Computed values

## gas-phase reaction Al(C2H5)Br2 → Al(CH2)Br2 + CH3
a collision-limit estimate on r2SCAN-D4//PBE0-D3(BJ) with Lindemann falloff results
remark: not checked against measurements
log k upper limit (base 10, k in s⁻¹) at 300 °C and 100 Pa N2: -10.1

## wurtzite AlN doped with 8.33% B on the cation sites, zero external stress, single Al44B4N48 SQS cell, concerted ferroelectric switching via layered hexagonal geometry
GGA-PBEsol results
switched charge density along c divided by two (Ps): 137.7 μC cm⁻²

## amorphous InGaZnO4 of low density (5.53 g/cm³), In atom (bonded to 6 O; 3.99 Å from the defect) at an O vacancy holding two H (charge 0; as two H on metals; the missing O was bonded to 1 In and 2 Ga; nearest metals Ga at 1.6 Å, In at 2.2 Å, Ga at 2.5 Å, Zn at 2.9 Å and Ga at 3.6 Å)
HSE06 on r2SCAN geometries results
remark: such values missed their lab check, which had only other elements; a learned potential made the glass
¹¹⁵In quadrupolar coupling constant C_Q: 226 MHz

## a-InGaZnO (In:Ga:Zn = 1:2:1), O atom (bonded to 1 In and 2 Ga; 2.46 Å from the defect) at interstitial H (charge -1; as a hydroxyl; nearest metals Ga at 2.5 Å, Ga at 2.6 Å, Ga at 2.9 Å, Ga at 3.0 Å and Zn at 3.2 Å)
r²SCAN results
remark: such values missed their lab check; a learned potential made the glass; metals trap two of the electrons, and in HSE06 such forms are almost never as stable as charge +1
¹⁷O NMR quadrupolar coupling parameter C_Q: 4.52 MHz
ηQ: 0.36